Computed values

According to DD-PBE0 on HSE06 geometries, Cd on Ga's site next to Mn on Ga's site in wurtzite GaN in P63mc (charge +1, spin 1, about Cs symmetry, nucleus: Ga with 4 N at 1.92 to 2.03 Å, 3.2 Å from the atom with the most spin, mean of 2 alike) has a ⁶⁹Ga quadrupole coupling constant of 25.6 MHz and a local spin population from Voronoi analysis of 0.008 electrons.
According to HSE06 hybrid DFT, a Fe-on-Ga substitution paired with a Li-on-Ga substitution in beta-gallium oxide in No. 12 (charge -1, spin 2, on the Ga site with 4 O at a mean 1.84 Å and the Ga site with 6 O at a mean 2.00 Å, about C1 symmetry, nucleus: Ga with 6 O at 1.93 to 2.07 Å, 3.03 Å from the atom with the most spin) has a ⁶⁹Ga quadrupole coupling constant of 19.2 MHz, a ηQ of 0.12, a local spin population from Voronoi analysis of 0.007 electrons, a s-projected spin magnetization within the atom's PAW sphere of 0.003 electrons, a net p-electron spin within the atom's projector augmented-wave sphere of 0.005 electrons and a d-projected spin magnetization within the atom's PAW sphere of 0.002 electrons.